{"formula": "orthorhombic CuAg₂Co", "sg": "Ama2", "case": "(100) face, t_film = 6.5 Å", "xc": "PBEsol", "average nearest-neighbor distance [Å]": 2.517, "vertical distance between the film's topmost and bottommost nuclei [Å]": 4.678, "minimum atomic pair distance r_min [Å]": 2.240}
{"formula": "tetragonal SnPbO₂", "sg": "P4/nmm", "case": "sheet, number of layers: 2", "xc": "PBE+D3(BJ)", "average nearest-neighbor distance [Å]": 2.275, "distance between the outermost atomic planes [Å]": 7.234, "average spacing between adjacent layers [Å]": 4.798}
{"formula": "Fe2NiNO", "sg": "I4mm", "case": "(110) surface, 5.9 Å film", "xc": "PBE", "average nearest-neighbor distance [Å]": 1.899, "vertical distance between the film's topmost and bottommost nuclei [Å]": 4.173, "minimum atomic pair distance r_min [Å]": 1.815}
{"formula": "tetragonal Ni₂LaSiGe", "sg": "I4mm", "case": "(110) face, t_film = 8.2 Å", "xc": "PBEsol", "average nearest-neighbor distance [Å]": 2.407, "vertical distance between the film's topmost and bottommost nuclei [Å]": 6.448, "minimum atomic pair distance r_min [Å]": 2.224}
{"formula": "Fe4Co", "sg": "I4/mmm", "case": "(001) surface, 7.0 Å film", "xc": "PBEsol", "average nearest-neighbor distance [Å]": 2.418, "vertical distance between the film's topmost and bottommost nuclei [Å]": 5.574, "minimum atomic pair distance r_min [Å]": 2.415}
{"formula": "FeB-type NiY", "case": "(010) face, t_film = 6.1 Å", "xc": "PBEsol", "average nearest-neighbor distance [Å]": 2.579, "vertical distance between the film's topmost and bottommost nuclei [Å]": 3.958, "minimum atomic pair distance r_min [Å]": 2.400}
{"formula": "orthorhombic NiPtGe₂", "sg": "Pmc2₁", "case": "(010) face, t_film = 17.9 Å", "xc": "PBEsol", "average nearest-neighbor distance [Å]": 2.389, "vertical distance between the film's topmost and bottommost nuclei [Å]": 16.43, "minimum atomic pair distance r_min [Å]": 2.359}
{"formula": "orthorhombic Cd₃SeS₂", "sg": "Cmc2₁", "case": "(110) face, t_film = 6.3 Å", "xc": "r2SCAN", "average nearest-neighbor distance [Å]": 2.511, "vertical distance between the film's topmost and bottommost nuclei [Å]": 4.699, "minimum atomic pair distance r_min [Å]": 2.466}